Calculated properties

rVV10 predicts that ordered ReS0.5Se1.5 [#2] (remark: without LO-TO splitting) has a highest phonon wavenumber at q = 0 (without LO–TO splitting) of 413 cm⁻¹.

r²SCAN+D3(BJ)-ATM+SOC gives the point defect V_Zn⁰ in CaLa2Zn [#99] (supercell size: 32 atoms, reference: pure elements) (remark: doubtful: it includes the strain energy of another functional's geometry) a ΔEf of 0.90 eV.

rSCAN predicts that CsPbBr3 (cesium lead tribromide) [#63] (remark: doubtful: it includes the strain energy of another functional's geometry) has a ΔHf of -1.58 eV/atom.

PET-MAD-S 1.6+D3(BJ) (machine-learned potential) gives CsNaLi4Bi2 [#156] a Voigt–Reuss–Hill shear modulus of 11.17 GPa, a VRH Young's modulus of 27.46 GPa, a C11 of 50.86 GPa, a C12 of 7.12 GPa, a C13 of 2.76 GPa and a C33 of 30.69 GPa.

MVS gives the (010) AgAuS2 surface [#12] (slab thickness = 5.4 Å) an electron work function of 5.41 eV.

r²SCAN+D3(BJ) predicts that the (001) surface of AuAsTe [C2/m] (13.1 Å film) has an electron work function of 4.62 eV.

r2SCAN meta-GGA predicts that the point defect V_Ru⁰ (site 2 of 2) in Mo2RuTe4 [#1] (calculated in a cell of 28 atoms) has a mean radial displacement of the defect's first coordination shell (positive outward) of -0.031 Å and a maximum atomic displacement in the host lattice of 0.227 Å.

DFT (PBEsol) predicts that the (100) Nb7Ru surface [#139] (slab thickness = 11.4 Å) has a specific surface energy of 2.51 J/m^2.